DFT results

r2SCAN meta-GGA gives oxygen vacancy near the a-Al2O3/a-InGaZnO4 interface (3.1 Å into the amorphous Al2O3 from interface 2, at a site bonded to 3 Al) (remark: one site in one model; one charge is only metastable; not converged with the cell's size; a lower structure may be missing; the same calculation in HSE06 missed its lab check) an Et − Ev (+2/+1), a-InGaZnO4 of 3.25 eV and an Et − Ev (+2/0), a-InGaZnO4 of 2.98 eV. r2SCAN meta-GGA gives oxygen vacancy near the a-SiO2/a-InGaZnO4 interface (5.6 Å into the amorphous SiO2 from interface 1, at a site bonded to 2 Si) (remark: one site in one model; one charge is only metastable; not converged with the cell's size; the same calculation in HSE06 missed its lab check) an Et − Ev (+2/+1), a-InGaZnO4 of 2.42 eV and an Et − Ev (+1/0), a-InGaZnO4 of 2.85 eV.